Simulation summary

DFT-r2SCAN predicts that barium platinate (Pnma) has a net magnetic moment μ of 0.00 μ_B/atom.

HSEsol predicts that hexagonal potassium hexafluorogermanate (P6₃mc) has a net magnetic moment μ of 0.00 μ_B/atom.

DFT-HSE06 predicts that CsAlSeS (C2/c) has a net magnetic moment μ of 0.00 μ_B/atom.

r2SCAN+U predicts that MnPdF₆ (P312) (remark: the magnetic order is undecided) has a net magnetic moment μ of 0.62 μ_B/atom.

r2SCAN+rVV10 gives BeP₂O₄F₄ (I4̄) a net magnetic moment μ of 0.00 μ_B/atom.

DFT-r2SCAN predicts that YbZnSn (P6₃mc) has a net magnetic moment μ of 0.00 μ_B/atom.

DFT-PBE gives Y3Sb (P63/mmc) a net magnetic moment μ of 0.27 μ_B/atom.

r2SCAN+U+rVV10 predicts that Rb₂CoPtCl₆ (P4/mmm) has a net magnetic moment μ of 0.00 μ_B/atom.

DFT-r2SCAN gives rhombohedral double perovskite Ba₂BiSbO₆ a net magnetic moment μ of 0.00 μ_B/atom.

DFT-PBE predicts that CaRe2Ru2B4 (P-4) has a net magnetic moment μ of 0.00 μ_B/atom.

DFT-r2SCAN predicts that EuGaSn (P6₃/mmc) has a net magnetic moment μ of 2.34 μ_B/atom.

DFT-r2SCAN predicts that ThMg₂C₂ (P3̄m1) has a net magnetic moment μ of 0.00 μ_B/atom.